DFT results

Sc$_2$I$_3$Br$_3$ (R3, rhombohedral) by PBE+D3(BJ) => density 4.377 g/cm³, mean distance to the nearest neighbour 2.738 Å, lattice constant a 6.918 Å, lattice constant c 19.51 Å, mean distance from the I site to its 2 nearest neighbours 2.865 Å
Li$_4$AgF$_5$ (C2/m, monoclinic), under biaxial strain of -0.75% in the (001) plane by DFT-PBE => energy relative to the unstrained cell 0.460 meV/atom, mean in-plane stress, positive in tension -0.860 GPa
LaBi (Fm-3m) by r2SCAN+D4 => density of states within about 0.2 eV of the Fermi level 0.088 states/eV per atom, shear modulus (Hill average) 30.11 GPa, Young's modulus (Hill average) 75.64 GPa, elastic constant C11 126.2 GPa, elastic constant C12 14.40 GPa, elastic constant C44 19.37 GPa
Mg2SnS3 (P-3m1) by PET-OMat-S (machine-learned potential) => lowest optical phonon at the zone centre (negative if imaginary) 68.83 cm⁻¹
HfNbC2 (P4/mmm) by DFT-PBE (remark: without LO-TO splitting) => top optical phonon 619 cm⁻¹
GaB$_2$N$_2$As (P3m1, trigonal) by SevenNet-l3i5 (machine-learned potential) => volume 10.3 Å³ per atom
Ge2As2STe4 (R3m), +2% biaxial strain in the (0001) plane by DFT-HSE06 => calculated smallest direct gap 0.662 eV
Lu$_2$SSe$_2$ (P$\bar{6}$m2, hexagonal) by MACE-MPA-0 (machine-learned potential) => volume 28.5 Å³ per atom
Pt$_3$NiGeSi$_3$ (Pm, monoclinic) by optB88-vdW (remark: doubtful: it includes the strain energy of another functional's geometry) => energy of formation -0.50 eV per atom
Ga$_3$InN$_4$ (Cm, monoclinic) by MACE-MPA-0 (machine-learned potential) => volume 12.6 Å³ per atom
TiPtSi (Pnma) by PET-OMat-S+D3(BJ) (machine-learned potential) => volume 14.4 Å³ per atom
AuCuBi (P4/nmm, tetragonal) by DFT-PBEsol => calculated band gap 0.00 eV